We ran r²SCAN+D3(BJ) on trigonal S7 Te1 V1 W3 in #156 (magnetic ordering: ferromagnetic) (remark: doubtful: it includes the strain energy of another functional's geometry) and found that its formation energy from the elements is -0.89 eV/atom. When trigonal Al2 Au3 Ca2 Pd1 in #156 is calculated with DFT-PBEsol, the formation energy from the elements is -0.70 eV/atom.